Simulation summary

According to transition-state theory on HSE06-D3(BJ)//r2SCAN+rVV10 with a CCSD(T) cluster correction, the reaction O-AlEt2* + H2O2 → O-AlEt(OOH)* + C2H6 (co-reactant's ligand exchange; following O-H* + AlEt3 → O-AlEt2* + C2H6; the grafted Al is bonded to one O and one OH of the surface) on α-cristobalite SiO2(101) with 4.9 single silanols per nm² (1.63 nm² cell) (remark: r2SCAN+rVV10 missed its lab check on barriers) has a log10 reaction rate (s⁻¹ per free site, from the gas, 1 Torr, 100 °C) of -0.4, a log10 reaction rate (s⁻¹ per free site, from the gas, 1 Torr, 200 °C) of -0.3, a log10 reaction rate (s⁻¹ per free site, from the gas, 1 Torr, 300 °C) of -0.2, a log10 reaction rate (s⁻¹ per free site, from the gas, 1 Torr, 400 °C) of -0.1, a decadic logarithm of the unimolecular rate constant (s⁻¹) for reaction of the adsorbed complex at 100 °C of 1.2 and a decadic logarithm of the unimolecular rate constant (s⁻¹) for reaction of the adsorbed complex at 200 °C of 3.6.